Calculated properties

compound  space group  functional  result
triclinic rubidium silver fluoride Rb2Ag2F7  P-1  r2SCAN meta-GGA  DOS effective mass m_d* of the conduction band 11 m₀; conduction band effective density of states N_c at 300 K 9.7e+20 cm⁻³; energy difference from the first conduction band to the next with the same spin 0.08 eV; m_h* (DOS) 17 m₀; effective valence band density of states (300 K) 1.8e+21 cm⁻³; separation of the two highest valence bands in the VBM spin channel 1.16 eV
orthorhombic Ca-Cu-Zn compound Ca3Cu4Zn4  Immm  r2SCAN meta-GGA  reflectivity at 450 nm 69 %; reflectivity at 550 nm 75 %; reflectivity at 633 nm 79 %; reflectivity at 650 nm 80 %